DFT results

compound & case & functional & remark & result \\
\hline
gas-phase dissociative electron attachment e⁻ + Te(tBu)2 → Te(tBu) + tBu⁻ & - & r²SCAN-D4//ωB97X-D3(BJ) & not checked against measurements & thermodynamic threshold (T = 0 K) 1.88 eV \\
alpha-V$_3$S & r²SCAN geometry & LAK + Boltzmann transport with a constant mean free path & the same calculation in r2SCAN missed its lab check & ordinary low-field Hall coefficient R$_H$ for B ∥ a at 295 K (negative for electrons) -1.50 ×10⁻¹⁰ m³/C; weak-field ordinary Hall constant at 295 K for a c-axis field (positive if hole-like) 0.207 ×10⁻¹⁰ m³/C; 295 K ordinary Hall coeff. (low field, avg. over directions, − for electrons, + for holes) -0.928 ×10⁻¹⁰ m³/C \\
c-In$_2$O$_3$ & substitutional vanadium impurity at the In site, 24d Wyckoff site with 6 oxygen neighbors, average site–O distance 2.19 Å & r²SCAN with HSE06 band edges + a polaron self-interaction correction & such peaks were too low in GaN; this method missed its lab check on levels & PL peak position for radiative hole capture by the +1 charge state 1.02 eV \\
amorphous Ga-Zn mixed oxide with a molar Ga-to-Zn ratio of 1:1 & Ga atom (neighbours O at 1.83, 1.85, 1.86 and 1.92 Å; nearest metal Zn at 2.93 Å; 6.03 Å from the defect) at an O vacancy holding one H (charge 0; as H on metal; the missing O was bonded to 3 Ga; nearest metals Ga at 1.8 Å, Ga at 1.9 Å, Ga at 2.3 Å, Zn at 3.1 Å and Zn at 3.2 Å) & r2SCAN & a learned potential made the glass; this form is never the stable one in HSE06 & s-channel spin population in the atom's projector augmented-wave sphere -0.001 electrons; p-orbital spin population in the atom's PAW sphere -0.002 electrons; d spin density integrated over the atom's PAW sphere 0.000 electrons \\